compound  symmetry  case  method  remark  ΔE_sub [eV]
Ba2Zn6Sn3  P31m  La atom occupying a Ba lattice site (La_Ba), 1-in-6 replacement  MS0  doubtful: it includes the strain energy of another functional's geometry  -0.5